Computed values

crystal & symmetry & case & theory & remark & theoretical E$_{g}$ [eV] \\
\hline
tellurium tetraiodide (TeI$_{4}$) & I4$_{1}$/amd, tetragonal & +2.4% biaxial strain in the (001) plane & HSE06+D3 & doubtful: the step to a band edge, which was taken from another method's bands, may not hold here & 2.61 \\
TiRh$_{4}$Al$_{5}$ & P4/mmm, tetragonal & - & mTASK & - & 0.00 \\